- Ru(10-15) with adsorbed RuO2: optB88-vdW//rev-vdW-DF2 (remark: the same calculation in rev-vdW-DF2 missed its lab check) adsorption energy (negative if bound) -6.43 eV, formation energy (against Ru(s), H2O(g) and H2(g)) -0.66 eV
- pyridine adsorbed on α-cristobalite SiO2(101) with 4.9 Si-CH3 per nm², non-dissociative adsorption, θ = 0.61 nm⁻²: RPBE-D3//r2SCAN+rVV10 (remark: not checked against measurements) adsorption energy (negative if bound) -0.38 eV
- CH4 on chlorine-terminated monoclinic HfO2(-111) with terminal and bridging Cl densities of 2.3 and 6.9 per nm², non-dissociative adsorption, θ = 0.76 nm⁻²: ωB97M-V//r2SCAN+rVV10 (remark: not checked against measurements) adsorption energy (negative if bound) -0.18 eV
- CH2F2 adsorbed on Si(111), with one H on each top Si atom, coverage 0.87 per nm², intact: HSE06-D3//r2SCAN+rVV10 (remark: not checked against measurements) adsorption energy (negative if bound) -0.14 eV